Calculated properties

gaseous S(OH)(OiPr)⁺, doublet, cation of: hydroxo(isopropoxo)sulfur by ωB97X-D3(BJ) → shortest center-to-ligand S-O distance 1.512 Å, largest S–O separation between centre and ligand 1.581 Å, O–S–O valence angle 103 °